{"compound": "the reaction AlF2* → AlF* + F* on Al-terminated D023-ZrAl3(110)", "method": "RPBE//rev-vdW-DF2", "activation barrier from the adsorbed reactant [eV]": 0.52}
{"compound": "HfC", "space_group": "Fm-3m", "system": "one Cl atom captured by the C monovacancy, Cl at a site neighboring 6 Hf", "method": "r2SCAN meta-GGA", "vibrational energy ħω of Cl in the fixed host (lowest of three modes) [meV]": 43, "vibrational energy ħω of Cl in the fixed host (middle of three modes) [meV]": 43, "vibrational energy ħω of Cl in the fixed host (highest of three modes) [meV]": 43}
{"compound": "H_i near a-SiO2 on β-Ga2O3(-201)", "system": "5.2 Å into the β-Ga2O3 from interface 1, bonded to 1 O at charge +1, bonded to 1 Ga at charge -1", "method": "HSE06 hybrid DFT", "remark": "one site in one model; one charge is only metastable; the H stays a proton, with its electrons on the stack's own atoms; its depth differs with its charge; this method missed its lab check", "transition level above valence band of β-Ga2O3 (+1/0) [eV]": 4.96, "transition level below conduction band of β-Ga2O3 (+1/0) [eV]": -0.76, "transition level above valence band of amorphous SiO2 (+1/0) [eV]": 5.78, "transition level below conduction band of amorphous SiO2 (+1/0) [eV]": 1.69}
{"compound": "the reaction AlH(CH3)2* → Al(CH3)2* + H* on Al/Sc-terminated Al3Sc(111) precovered with 2.5 (MeCp) per nm²", "system": "2.03 nm² cell", "method": "harmonic transition-state theory on optB88-vdW//rev-vdW-DF2", "remark": "the same calculation in rev-vdW-DF2 missed its lab check on clean surfaces' barriers; the surface itself rearranges; the layer rearranges into a higher form than its reference, and a lower one may exist; may include a further rebuilding of the surface", "log10 of the forward rate constant in s⁻¹ (200 °C)": 10.4, "log10 of the forward rate constant in s⁻¹ (300 °C)": 10.8, "log10 of the forward rate constant in s⁻¹ (400 °C)": 11.1, "log10 of the backward rate constant in s⁻¹ (300 °C, per site at unit coverages)": 10.0, "log10 of the reaction probability per collision from the gas (300 °C, if the layer doesn't block it)": 0.0}